Calculated properties

r²SCAN+SOC run on (110) tetragonal Hf2RhAu3 surface [P4mm], film thickness 4.9 Å (remark: doubtful) finished: density of states within about 0.2 eV of the Fermi energy = 0.594 states/eV per atom
rVV10 run on tetragonal CaY2Au3 [P4/mmm] finished: density of states within about 0.2 eV of the Fermi energy = 0.685 states/eV per atom
r²SCAN+SOC run on (110) tetragonal La3ZnIn2 surface [P4/mmm], film thickness 10.6 Å finished: density of states within about 0.2 eV of the Fermi energy = 0.744 states/eV per atom
PBEsol run on (101) tetragonal VMo surface [P4/nmm], film thickness 10.9 Å finished: density of states within about 0.2 eV of the Fermi energy = 0.942 states/eV per atom
LDA run on (100) monoclinic V2Mo5 surface [C2/m], film thickness 9.6 Å finished: density of states within about 0.2 eV of the Fermi energy = 0.934 states/eV per atom
r²SCAN-L run on (001) tetragonal MgRhZn surface [I4/mmm], film thickness 6.8 Å (remark: doubtful) finished: density of states within about 0.2 eV of the Fermi energy = 0.317 states/eV per atom
r²SCAN+rVV10 run on (10-11) hexagonal ScCr6Ge6 surface [P6/mmm], film thickness 3.8 Å (remark: doubtful: the cells may be in different spin or electronic states, so their differences needn't come from the stated change) finished: density of states within about 0.2 eV of the Fermi energy = 0.479 states/eV per atom
r²SCAN run on (010) orthorhombic UAs2 surface [Pnma], film thickness 7.6 Å finished: density of states within about 0.2 eV of the Fermi energy = 0.610 states/eV per atom, spin polarization ratio near the Fermi energy = 92.90 %, maximum local spin moment = 2.227 Bohr magnetons
MS-PBEl run on AgSO4 [I-4], (100) surface, 5.9 Å film finished: density of states within about 0.2 eV of the Fermi energy = 0.652 states/eV per atom
HSE06 run on (0001) rhombohedral MgCu2Zn4 surface [R-3m], film thickness 6.2 Å (remark: doubtful) finished: density of states within about 0.2 eV of the Fermi energy = 0.336 states/eV per atom
r²SCAN run on (110) tetragonal CoPtNi3 surface [I4mm], film thickness 5.5 Å finished: density of states within about 0.2 eV of the Fermi energy = 1.044 states/eV per atom, spin polarization ratio near the Fermi energy = -67.73 %, maximum local spin moment = 2.116 Bohr magnetons
LDA run on CaScSe2 [R-3m], (10-10) surface, 5.7 Å film finished: density of states within about 0.2 eV of the Fermi energy = 0.876 states/eV per atom